Computed values

a-InGaZnO4 at a low density of 5.53 g/cm³, Zn atom (bonded to 4 O; 3.68 Å from the defect) at an O vacancy holding two H (charge +2; as one H on metal and a hydroxyl; the missing O was bonded to 2 In and 2 Zn; nearest metals In at 1.9 Å, In at 2.1 Å, Zn at 2.4 Å, Zn at 3.1 Å and Ga at 3.6 Å); LAK on r2SCAN geometries (remark: such values missed their lab check; a learned potential made the glass); ⁶⁷Zn NQCC (C_Q): 41.4 MHz